According to PBEsol (partly with r²SCAN force constants) + T-matrix and Boltzmann transport, Ga-site Ca in zinc-blende GaAs (N_defect = 1e20 cm^-3, charge state -1, free-carrier scattering omitted) (remark: the same calculation in r2SCAN missed its lab check on dopants that give free carriers; the defect's scattering is probably a little low; from a small supercell, whose images affect the defect strongly) has a relative reduction in κph (300 K) of 53 % and an increase in inverse thermal conductivity at 300 K of 31 m K/kW.

At the HSE06 (partly with r²SCAN force constants) + T-matrix and Boltzmann transport level, Ga-site Y in GaInZnO4 (#160) (ordered model, q = 0, defect density 1e20 cm⁻³, orientational average) (remark: the same calculation in r2SCAN missed its lab check; the real, disordered material conducts heat much less well; probably a little high, from the phonon mesh) shows a relative reduction in κph (300 K) of 9.4 % and an increase in inverse thermal conductivity at 300 K of 4.1 m K/kW.

At the HSE06 (partly with r²SCAN force constants) + T-matrix and Boltzmann transport level, interstitial Na in 3C-SiC (F-43m) (charge +1, no free-carrier scattering, 1e20 defects/cm³) (remark: the same calculation in r2SCAN missed its lab check on dopants that give free carriers; the defect's scattering is probably a little low; may not be converged in the phonon mesh) shows a relative reduction in κph (300 K) of 47 % and an increase in inverse thermal conductivity at 300 K of 1.6 m K/kW.

According to PBEsol (partly with r²SCAN force constants) + T-matrix and Boltzmann transport, Mg-site Ce in rock-salt MgO (N_defect = 1e20 cm^-3, charge state +2, free-carrier scattering omitted) (remark: the same calculation in r2SCAN missed its lab check on dopants that give free carriers; the defect's scattering is probably a little low) has a relative reduction in κph (300 K) of 36 % and an increase in inverse thermal conductivity at 300 K of 10 m K/kW.

According to HSE06 (partly with r²SCAN force constants) + T-matrix and Boltzmann transport, a H interstitial defect in monoclinic HfO2 (#14) (defects of charge +1 at 1×10²⁰ cm⁻³, no scattering by free electrons or holes, mean over crystal directions) (remark: the same calculation in r2SCAN missed its lab check on dopants that give free carriers; the defect's scattering is probably a little low; the host's anharmonic force constants fit less well than usual) has a relative reduction in κph (300 K) of 4.4 % and an increase in inverse thermal conductivity at 300 K of 3.6 m K/kW.

At the HSE06 (partly with r²SCAN force constants) + T-matrix and Boltzmann transport level, an O interstitial defect in cubic BN (q = +1, S = 1/2, n_def = 1 × 10²⁰ cm⁻³, no scattering by free electrons or holes) (remark: the same calculation in r2SCAN missed its lab check on dopants that give free carriers; the defect's scattering is probably a little low; leaves out scattering by the defect's spin or reorientation; from a small supercell, whose images affect the defect strongly) shows a relative reduction in κph (300 K) of 47 % and an increase in inverse thermal conductivity at 300 K of 0.97 m K/kW.

At the r²SCAN + T-matrix and Boltzmann transport level, In-site Hf in zinc-blende InP (#216) (N_defect = 1e20 cm^-3, charge state +1, free-carrier scattering omitted) (remark: this method missed its lab check on dopants that give free carriers; the defect's scattering is probably a little low) shows a relative reduction in κph (300 K) of 51 % and an increase in inverse thermal conductivity at 300 K of 16 m K/kW.

According to r²SCAN + T-matrix and Boltzmann transport, a B interstitial defect in beta-Si3N4 (defects of charge +1 at 1×10²⁰ cm⁻³, no scattering by free electrons or holes, mean over crystal directions) (remark: this method missed its lab check on dopants that give free carriers; the defect's scattering is probably a little low; this method makes the pure crystal's conductivity far too high; a defect's relative effect may be much too large) has a relative reduction in κph (300 K) of 47 %.

At the r²SCAN + T-matrix and Boltzmann transport level, Ge-site Sb in zinc-blende GeSi (modeled as ordered, q = +1 defects at 1E20/cm³, no phonon scattering by electrons or holes) (remark: this method missed its lab check on dopants that give free carriers; the real, disordered material conducts heat much less well) shows a relative reduction in κph (300 K) of 41 % and an increase in inverse thermal conductivity at 300 K of 5.5 m K/kW.

According to r²SCAN + T-matrix and Boltzmann transport, a substitutional Li impurity in cubic diamond (C) (charge q = 0, 2S = 3, n_def = 1×10²⁰ cm⁻³) (remark: this method missed its lab check; leaves out scattering by the defect's spin or reorientation; rough, as an atom is too loosely held to be harmonic) has a relative reduction in κph (300 K) of 77 % and an increase in inverse thermal conductivity at 300 K of 1.4 m K/kW.

At the HSE06 (partly with r²SCAN force constants) + T-matrix and Boltzmann transport level, Al-site vanadium in w-AlN (defects of charge +2 at 1×10²⁰ cm⁻³, no scattering by free electrons or holes, mean over crystal directions) (remark: the same calculation in r2SCAN missed its lab check on dopants that give free carriers; the defect's scattering is probably a little low) shows a relative reduction in κph (300 K) of 38 % and an increase in inverse thermal conductivity at 300 K of 1.8 m K/kW.

According to PBEsol (partly with r²SCAN force constants) + T-matrix and Boltzmann transport, a Na interstitial defect in cubic BAs (#216) (N_defect = 1e20 cm^-3, charge state +1, free-carrier scattering omitted) (remark: the same calculation in r2SCAN missed its lab check on dopants that give free carriers) has a relative reduction in κph (300 K) of 86 % and an increase in inverse thermal conductivity at 300 K of 5.0 m K/kW.

According to PBEsol (partly with r²SCAN force constants) + T-matrix and Boltzmann transport, Ga on Be's site in wurtzite BeO (P63mc) (charge +1, no free-carrier scattering, 1e20 defects/cm³, averaged over directions) (remark: the same calculation in r2SCAN missed its lab check on dopants that give free carriers; the defect's scattering is probably a little low) has a relative reduction in κph (300 K) of 51 % and an increase in inverse thermal conductivity at 300 K of 2.8 m K/kW.

At the r²SCAN + T-matrix and Boltzmann transport level, F on P's site in zinc-blende BP (F-43m) (neutral, F relaxed off the site, 1e20 defects/cm³) (remark: this method missed its lab check) shows a relative reduction in κph (300 K) of 70 % and an increase in inverse thermal conductivity at 300 K of 5.1 m K/kW.

At the PBEsol (partly with r²SCAN force constants) + T-matrix and Boltzmann transport level, Sn-site Ca in cassiterite (SnO2) (defects of charge -2 at 1×10²⁰ cm⁻³, no scattering by free electrons or holes, mean over crystal directions) (remark: the same calculation in r2SCAN missed its lab check on dopants that give free carriers; the defect's scattering is probably a little low) shows a relative reduction in κph (300 K) of 19 % and an increase in inverse thermal conductivity at 300 K of 6.3 m K/kW.

According to r²SCAN + T-matrix and Boltzmann transport, Zn-site Na in wurtzite ZnO (defects of charge -1 at 1×10²⁰ cm⁻³, no scattering by free electrons or holes, mean over crystal directions) (remark: this method missed its lab check on dopants that give free carriers; the defect's scattering is probably a little low) has a relative reduction in κph (300 K) of 17 % and an increase in inverse thermal conductivity at 300 K of 4.4 m K/kW.

According to PBEsol (partly with r²SCAN force constants) + T-matrix and Boltzmann transport, Zn-site Cd in cubic ZnTe (charge state 0, 1×10²⁰ defects per cm³) (remark: the same calculation in r2SCAN missed its lab check; a lower structure may have been missed; this charge state may not be the stable one) has a relative reduction in κph (300 K) of 24 % and an increase in inverse thermal conductivity at 300 K of 15 m K/kW.

At the HSE06 (partly with r²SCAN force constants) + T-matrix and Boltzmann transport level, In-site Zn in bixbyite In2O3 (#206) (In position of site symmetry C2, defect charge -1, defect density 1E20/cm³, electron-phonon scattering not included) (remark: the same calculation in r2SCAN missed its lab check on dopants that give free carriers; the defect's scattering is probably a little low) shows a relative reduction in κph (300 K) of 3.7 % and an increase in inverse thermal conductivity at 300 K of 3.0 m K/kW.

At the HSE06 (partly with r²SCAN force constants) + T-matrix and Boltzmann transport level, a substitutional Ir impurity in c-Si (N_defect = 1e20 cm^-3, charge state +1, free-carrier scattering omitted) (remark: the same calculation in r2SCAN missed its lab check on dopants that give free carriers; from a small supercell, whose images affect the defect strongly) shows a relative reduction in κph (300 K) of 65 % and an increase in inverse thermal conductivity at 300 K of 11 m K/kW.

According to r²SCAN + T-matrix and Boltzmann transport, a substitutional Au impurity in diamond-cubic Ge (N_defect = 1e20 cm^-3, charge state -1, free-carrier scattering omitted) (remark: this method missed its lab check on dopants that give free carriers; rough, as its electronic state depends on the k-points; sensitive to a small gap between the defect's levels) has a relative reduction in κph (300 K) of 65 % and an increase in inverse thermal conductivity at 300 K of 31 m K/kW.

At the r²SCAN + T-matrix and Boltzmann transport level, Zr-site Al in monoclinic ZrO2 (defects of charge -1 at 1×10²⁰ cm⁻³, no scattering by free electrons or holes, mean over crystal directions) (remark: this method missed its lab check on dopants that give free carriers; the defect's scattering is probably a little low; the host's anharmonic force constants fit less well than usual) shows a relative reduction in κph (300 K) of 12 % and an increase in inverse thermal conductivity at 300 K of 13 m K/kW.

At the HSE06 (partly with r²SCAN force constants) + T-matrix and Boltzmann transport level, Al-site B in cubic AlAs (charge state 0, 1×10²⁰ defects per cm³) (remark: the same calculation in r2SCAN missed its lab check) shows a relative reduction in κph (300 K) of 44 % and an increase in inverse thermal conductivity at 300 K of 7.9 m K/kW.

According to HSE06 (partly with r²SCAN force constants) + T-matrix and Boltzmann transport, O-site P in monoclinic Ga2O3 (3-coordinated O site shared by two Ga tetrahedra, net charge +1, phosphorus shifted off the lattice site, phonon–carrier scattering omitted, N_defect = 1×10^20 cm^-3, orientation-averaged) (remark: the same calculation in r2SCAN missed its lab check on dopants that give free carriers; the defect's scattering is probably a little low; probably a little high, from the phonon mesh) has a relative reduction in κph (300 K) of 19 % and an increase in inverse thermal conductivity at 300 K of 14 m K/kW.

At the HSE06 (partly with r²SCAN force constants) + T-matrix and Boltzmann transport level, Co on Al's site in zinc-blende AlP (F-43m) (charge -1, 3 unpaired electrons, no free-carrier scattering, 1e20 defects/cm³) (remark: the same calculation in r2SCAN missed its lab check on dopants that give free carriers; the defect's scattering is probably a little low; leaves out scattering by the defect's spin or reorientation) shows a relative reduction in κph (300 K) of 39 % and an increase in inverse thermal conductivity at 300 K of 6.0 m K/kW.

At the r²SCAN + T-matrix and Boltzmann transport level, Al-site Ba in α-Al2O3 (#167) (defect charge -1, Ba in a relaxed off-site position, scattering by free carriers excluded, 1e20 defects per cm³, mean over crystal directions) (remark: this method missed its lab check on dopants that give free carriers; the defect's scattering is probably a little low) shows a relative reduction in κph (300 K) of 35 % and an increase in inverse thermal conductivity at 300 K of 13 m K/kW.